PET-OMAD-S (machine-learned potential) gives intermetallic NbAgCu4 (F-43m) a ΔE_f of 0.06 eV per atom.

MACE-MPA-0 (machine-learned potential) gives intermetallic WPtNi (I4mm) a ΔE_f of -0.15 eV per atom.

DFT (PBEsol) predicts that the barium lanthanum nickel phosphide BaLaNi2P2 (P-3m1) has a ΔE_f of -1.03 eV per atom.

DFT (PBEsol) gives MgBeGe2As4 (I-4) a ΔE_f of -0.16 eV per atom.

PET-MAD-S 1.6 (machine-learned potential) gives intermetallic VRh2Ga (P4/mmm) a ΔE_f of -0.55 eV per atom.

DFT (PBEsol) gives intermetallic La2TaNb3Rh4 (C222) a ΔE_f of -0.32 eV per atom.

DFT-LDA gives BaAg2Te2 (P-3m1) (remark: doubtful: it includes the strain energy of another functional's geometry) a ΔE_f of -0.68 eV per atom.

AM05 gives Sc4Se5S (Pm) (remark: doubtful: it includes the strain energy of another functional's geometry) a ΔE_f of -1.69 eV per atom.